| crystal | space group | system | functional | remark | result |
|---|---|---|---|---|---|
| ScAl intermetallic | Pm-3m | cobalt diffusing by the vacancy mechanism, at an Al lattice site with a paired Al vacancy, rich limits bounded by the pure elements or by spontaneously forming vacancies, no competing compounds included | r2SCAN meta-GGA | this method missed its lab check; the whole cell distorts, so it may depend on the cell's size; an upper bound; diffusion in real samples may be far faster | diffusion activation energy at the equilibrium vacancy concentration under Sc-rich conditions 3.29 eV; diffusion activation energy at the equilibrium vacancy concentration under Al-rich conditions 4.28 eV |
| tantalum nitride | P-6m2 | beryllium diffusing by the vacancy mechanism, at a N lattice site with a paired N vacancy, rich limits bounded by the pure elements or by spontaneously forming vacancies, no competing compounds included | RPBE on r²SCAN geometries | the same calculation in r2SCAN missed its lab check; may not be converged with the cell's size; diffusion in real samples may be far faster | diffusion activation energy at the equilibrium vacancy concentration under Ta-rich conditions 4.96 eV; diffusion activation energy at the equilibrium vacancy concentration under N-rich conditions 6.85 eV |
| hafnium carbide | Fm-3m | cobalt diffusing by the vacancy mechanism, at a C lattice site with a paired C vacancy, rich limits bounded by the pure elements or by spontaneously forming vacancies, no competing compounds included | RPBE on r²SCAN geometries | the same calculation in r2SCAN missed its lab check; a lower path may be missing; diffusion in real samples may be far faster | diffusion activation energy at the equilibrium vacancy concentration under Hf-rich conditions 2.01 eV; diffusion activation energy at the equilibrium vacancy concentration under C-rich conditions 3.13 eV |
| molybdenum phosphide | P-6m2 | tantalum diffusing by the vacancy mechanism, at a Mo lattice site with a paired Mo vacancy, rich limits bounded by the pure elements or by spontaneously forming vacancies, no competing compounds included | RPBE on r²SCAN geometries | the same calculation in r2SCAN missed its lab check; a structure wasn't relaxed in its final electronic state; diffusion in real samples may be far faster | diffusion activation energy at the equilibrium vacancy concentration under Mo-rich conditions 5.94 eV; diffusion activation energy at the equilibrium vacancy concentration under P-rich conditions 4.69 eV |
| OsAl intermetallic | Pm-3m | iridium diffusing by the vacancy mechanism, at an Os lattice site with a paired Os vacancy, rich limits bounded by the pure elements or by spontaneously forming vacancies, no competing compounds included | PBEsol on r²SCAN geometries | the same calculation in r2SCAN missed its lab check; an upper bound; diffusion in real samples may be far faster | diffusion activation energy at the equilibrium vacancy concentration under Os-rich conditions 4.41 eV; diffusion activation energy at the equilibrium vacancy concentration under Al-rich conditions 3.71 eV |
| V2AlC | P63/mmc | Ti migration by the vacancy mechanism, on Al's site, paired with a vacancy of Al | PBEsol on r²SCAN geometries | the same calculation in r2SCAN missed its lab check; diffusion in real samples may be far faster | equilibrium-vacancy diffusion activation energy with μ_Al set to bulk Al 3.97 eV |